Simulation summary

Task: estimate the MACE-MPA-0 (machine-learned potential) result for a neutral missing N atom in rock salt YN (space group Fm-3m) (32-atom host supercell, Y-rich regime).
Answer: E_f -0.37 eV

Task: estimate the DFT-LDA result for the (11-20) surface plane of trigonal ordered AlAs0.5P0.5 (space group P3m1) (3.9 Å slab).
Answer: ionization potential 6.02 eV